Simulation summary

PBE gives Sr<sub>2</sub>ZrTiO<sub>6</sub> (space group Fm-3m, #225) an orientationally averaged effective hole mass (harmonic average) of 1.227 m_0.
PBE+SOC predicts that cubic BaSnO3 (space group Pm-3m) (remark: doubtful) has an orientationally averaged effective hole mass (harmonic average) of 0.983 m_0.
GFN1-xTB (tight binding) predicts that h-boron nitride (space group P6<sub>3</sub>/mmc, #194) (+2% uniaxial strain along [11-20]) (remark: doubtful) has an orientationally averaged effective hole mass (harmonic average) of 1.270 m_0.
PBEsol predicts that NaAlTe<sub>2</sub> (space group I4/mcm, #140) (+1.5% uniaxial strain along [100]) (remark: doubtful) has an orientationally averaged effective hole mass (harmonic average) of 0.487 m_0.
r²SCAN gives ordered W<sub>0.5</sub>Mo<sub>0.5</sub>O<sub>3</sub> (space group P42<sub>1</sub>2, #90) (remark: doubtful) an orientationally averaged effective hole mass (harmonic average) of 8.359 m_0.
PBEsol predicts that ordered Li<sub>0.8</sub>Na<sub>0.2</sub>F (space group I4/mmm, #139) (+1.12% shear strain between [001] and [100]) (remark: doubtful) has an orientationally averaged effective hole mass (harmonic average) of 2.249 m_0.
PBEsol predicts that Sc<sub>2</sub>InAl<sub>3</sub>N<sub>6</sub> (space group Cm, #8) (-1.5% biaxial strain in the (001) plane) has an orientationally averaged effective hole mass (harmonic average) of 0.860 m_0, an E(ε) − E(0) of 6.573 meV per atom and a ⟨σ<sub>∥</sub>⟩ (tension positive) of -6.869 GPa.
r²SCAN gives Ge3TiO8 (space group P2/m) (on the lattice of Ge3HfO8) an orientationally averaged effective hole mass (harmonic average) of 1.503 m_0.
GLLB-SC gives SnSi<sub>2</sub>O<sub>6</sub> (space group C2, #5) (remark: doubtful) an orientationally averaged effective hole mass (harmonic average) of 3.527 m_0.
WC gives Zn2SeTe (space group P3m1) an orientationally averaged effective hole mass (harmonic average) of 0.160 m_0.
rSCAN gives ellisite (Tl<sub>3</sub>AsS<sub>3</sub>) an orientationally averaged effective hole mass (harmonic average) of 0.897 m_0.
TASK gives Be<sub>2</sub>Cd<sub>2</sub>Se<sub>3</sub>Te (space group P3m1, #156) an orientationally averaged effective hole mass (harmonic average) of 0.434 m_0.
SCAN gives InGa3N4 (space group Pm) (-2% uniaxial strain along [010]) an orientationally averaged effective hole mass (harmonic average) of 0.372 m_0, an E(ε) − E(0) of 4.305 meV per atom and a σ (uniaxial, tension positive) of -5.307 GPa.
PBE predicts that Ge<sub>2</sub>O<sub>3</sub> (space group Cmcm, #63) has an orientationally averaged effective hole mass (harmonic average) of 1.683 m_0.
rSCAN predicts that ReAg<sub>2</sub>Cl<sub>6</sub> (space group R-3, #148) (remark: not the ground state) has an orientationally averaged effective hole mass (harmonic average) of 1.625 m_0 and a maximum local spin moment of 2.409 μB.
PBEsol gives HfZr2SnS8 (space group I-4) (at 2 GPa) an orientationally averaged effective hole mass (harmonic average) of 0.506 m_0.